Calculated properties

## orthorhombic AgGe2P3 (Imm2)
PBEsol results
θ_D from elastic constants: 338.5 K

## orthorhombic ordered Ta1.5Nb1.5W2Mo2 (Amm2), Amm2 ordered phase, 67% dissimilar pairs
PET-OMat-S (machine-learned potential) results
θ_D from elastic constants: 310.1 K

## BaSrCa4P2Bi2 (I4mm)
PBEsol results
θ_D from elastic constants: 190.5 K

## orthorhombic YPdMn (Pmma)
r²SCAN results
remark: not the ground state; doubtful
θ_D from elastic constants: 275.2 K